Calculated properties

the gas-phase reaction TaCl4(OH) → TaCl3(OH) + Cl was studied in PBE0-D3(BJ), where its Ta-L bond length in the reactant (L = leaving ligand, bound through Cl) equals 2.340 Å, its total bond order to the leaving ligand (Wiberg-Mayer analysis) equals 0.88, its relaxed force constant of the breaking bond equals 201 N/m, its Bader charge of the leaving ligand in the reactant equals -0.59 e and its unrelaxed electronic dissociation energy equals 459 kJ mol⁻¹.

the gas-phase reaction Ta(NEt)Cl3 → Ta(NEt)Cl2 + Cl was studied in PBE0-D3(BJ), where its Ta-L bond length in the reactant (L = leaving ligand, bound through Cl) equals 2.285 Å, its total bond order to the leaving ligand (Wiberg-Mayer analysis) equals 0.96, its relaxed force constant of the breaking bond equals 267 N/m, its Bader charge of the leaving ligand in the reactant equals -0.59 e and its unrelaxed electronic dissociation energy equals 507 kJ mol⁻¹.